Simulation summary

DD-RSH-CAM with spin-orbit coupling gives KAgZrSeS2 (P2_1/m, monoclinic) a calculated smallest vertical gap relative to the band gap Eg, both from DD-RSH-CAM of 0.08 eV.
r2SCANh gives Cu16Zn8Ge7RuS32 (P-4) a magnetization M of 0.00 μB per atom.
r2SCAN+rVV10 gives LaMgPd (P-62m, hexagonal) a surface energy γ of the lowest-energy face in its most stable termination of 1.02 J m⁻².
r2SCAN+rVV10 predicts that Rh2IrS4 (P-1, triclinic) (spin-restricted) has an enthalpy of formation of -0.48 eV per atom.
r2SCAN predicts that Mn4SnGe (P4/nmm) has a largest atomic magnetic moment of 3.59 μ_B, a μ_0M_s of 0.00 T and an absolute spin polarisation at the Fermi level of 0.00 %.
r2SCAN gives BaGeAs2 (I-42d, tetragonal) a shear modulus of 20 GPa and a Young's modulus E of 53 GPa.
a fit to the RPA's screening (on r2SCAN's bands) predicts that K2PtTe2 (Immm, orthorhombic) has an inverse screening length of 1.14 Å⁻¹.
DD-r2SCANH with spin-orbit coupling predicts that barium titanium germanate (P4bm, tetragonal) has an excess of the smallest direct bandgap over the fundamental bandgap at the DD-r2SCANH level of 0.07 eV.
r2SCAN gives copper trifluoride (Fd-3m, cubic) a shear modulus of 41 GPa and a Young's modulus E of 100 GPa.
r2SCAN+rVV10 predicts that aluminium antimonide (Pm-3n, cubic) has a B0 of 43 GPa. In experiments on AlSb (phase not stated), the bulk modulus is 59.3 GPa (298 K, cubic, from single-crystal elastic constants).
PBEsol predicts that MAX-phase chromium germanium carbide (remark: the magnetic order is undecided) has a magnetization M of 0.00 μB per atom.
HSE06 gives InAl4N5 (P2_1, monoclinic) a HSE06 bulk modulus of 197 GPa, a G_HSE06 of 114 GPa and an elastic modulus E at the HSE06 level of 287 GPa.
r2SCAN+rVV10 predicts that the (110) surface of half-Heusler TaFeSb (F-43m) (no spin) has an electron work function of 4.26 eV.
r2SCAN predicts that the (110) surface of Tb4MgNi (F-43m) (no spin) has a surface energy γ of 1.14 J m⁻².
r2SCAN+D4 predicts that Al2GeS4 (P-3m1, trigonal) has a B0 of 39 GPa.
r2SCAN predicts that BaSc4Zr2GeC4 (P2_1/m, monoclinic) has a calculated density of 4.17 g/cm^3, a decomposition energy ΔEd (compound minus competing phases) of 68 meV atom⁻¹, a cohesive energy (E_coh) of 6.05 eV per atom and a DOS(EF) of 0.28 per eV per atom.
r2SCAN+rVV10 gives Al2SbAs (Pmm2, orthorhombic) a B0 of 66 GPa.
HSE06 predicts that CaY2AlO5Cl (P4/nmm, tetragonal) has a calculated min. direct gap of 5.28 eV.
r2SCANh predicts that Ti8TaSi15O47N (P1, triclinic) has an enthalpy of formation of -3.08 eV per atom.
the study of adsorption in HSE06+D4 (starting from r2SCAN's structures) predicts that the (100) surface of Ga4AsP3 (P-43m) has a ΔE_ads of H (HSE06-D4) of -0.01 eV.
HSE06 predicts that Sr2PBr (R-3m, rhombohedral) has a calculated min. direct gap of 2.37 eV.
r2SCAN gives InAlO3 (R-3, rhombohedral) an atomic volume of 10.5 Å³/atom.
r2SCAN predicts that ScTaC2 (I4_1/amd, tetragonal) has an atomic volume of 11.6 Å³/atom.
r2SCAN gives a neutral Ce vacancy in BaCeO3 (Pnma) a change in net magnetic moment per vacancy of 2 μ_B.